Crystal, Symmetry, Method, Modulus of rigidity [GPa], Modulus of elasticity in tension [GPa], Transverse contraction ratio, Crystallographic density Dx [g/cm³], Incompressibility K [GPa], Elastic anisotropy (universal index)
Ca-La-Zn compound Ca₂LaZn, I4/mmm, r2SCAN, 17.6, 43.5, 0.24, 3.48, 27.2, 0.16